- perovskite-phase SrTiO$_3$ with Cd occupying 1 of the Sr sites in 4 formula units, stress-free, space group P1, pseudocubic axes a ≤ b ≤ c: PBEsol (remark: not checked against measurements; functionals disagree on how polar it is; omits the quantum motion that keeps real SrTiO3 non-polar; includes local shifts around the defects) mean polar displacement of Ti along a 0.007 Å, mean polar displacement of Ti along b 0.050 Å, mean polar displacement of Ti along c 0.066 Å
- perovskite-phase SrTiO$_3$ with Zr occupying 2 of the Ti sites in 8 formula units, one quasi-random cell, stress-free, space group Cmc21, pseudocubic axes a ≤ b ≤ c: LDA (remark: not checked against measurements; its symmetry isn't settled; omits the quantum motion that keeps real SrTiO3 non-polar; includes local shifts around the defects) mean polar displacement of Ti along a 0.000 Å, mean polar displacement of Ti along b 0.000 Å, mean polar displacement of Ti along c 0.103 Å
- perovskite-phase SrTiO$_3$ with Zr occupying 1 of the Ti sites in 4 formula units, (001)-oriented film under -3% biaxial strain, space group P4, pseudocubic setting with a ≤ b: PBEsol (remark: not checked against measurements; for one orientation of the dopants; omits the quantum motion that keeps real SrTiO3 non-polar; includes local shifts around the defects) mean polar displacement of Ti along a 0.000 Å, mean polar displacement of Ti along b 0.000 Å, mean polar displacement of Ti along c 0.125 Å
- rutile TiO2 with 2 In for Ti and 1 O vacancy in 8 formula units, lowest arrangement found, stress-free, space group Imm2, the ideal rutile cell's axes a ≤ b: LDA (remark: not checked against measurements; undoped rutile TiO2 comes out much too soft; includes local shifts around the defects) mean polar displacement of Ti along a 0.062 Å, mean polar displacement of Ti along b 0.062 Å, mean polar displacement of Ti along c 0.000 Å, ionic polarization from formal charges 9.4 μC/cm²
- Al-substituted rutile TiO$_2$ (8-f.u. supercell, 2 Al_Ti, 1 oxygen vacancy), lowest-energy configuration found, (001) film under -2% biaxial strain, space group Cm, ideal rutile axes with a ≤ b: r²SCAN+rVV10 (remark: not checked against measurements; undoped rutile TiO2 comes out much too soft; includes local shifts around the defects) mean polar displacement of Ti along a 0.029 Å, mean polar displacement of Ti along b 0.029 Å, mean polar displacement of Ti along c 0.046 Å, ionic polarization from formal charges 11.0 μC/cm²
- rutile cell of 8 TiO$_2$ formula units in which 1 Ba and 2 Ta occupy Ti sites, most stable of the configurations tested, unstressed, monoclinic Cm, axes as in ideal rutile with a ≤ b: LDA (remark: not checked against measurements; the rutile cell is probably only metastable; the rutile cell is partly reconstructed; undoped rutile TiO2 comes out much too soft; includes local shifts around the defects) mean polar displacement of Ti along a 0.123 Å, mean polar displacement of Ti along b 0.123 Å, mean polar displacement of Ti along c 0.080 Å, ionic polarization from formal charges 27.9 μC/cm²
- a (110) superlattice of perovskite SrTiO3 and BaTiO3, 3 and 1 cation planes in turn, stress-free, space group Pm, pseudocubic axes a ≤ b: LDA (remark: not checked against measurements; functionals disagree on how polar it is; omits the quantum motion that keeps real SrTiO3 non-polar) mean polar displacement of Ti along a 0.029 Å, mean polar displacement of Ti along b 0.029 Å, mean polar displacement of Ti along c 0.026 Å
- perovskite SrTiO3 with 1 Ba for Sr in 4 formula units, (111) film at -2% biaxial strain, space group Pm, pseudocubic axes a ≤ b ≤ c: r²SCAN+rVV10 (remark: not checked against measurements; functionals disagree on how polar it is; for one orientation of the dopants; omits the quantum motion that keeps real SrTiO3 non-polar; includes local shifts around the defects) mean polar displacement of Ti along a 0.025 Å, mean polar displacement of Ti along b 0.028 Å, mean polar displacement of Ti along c 0.028 Å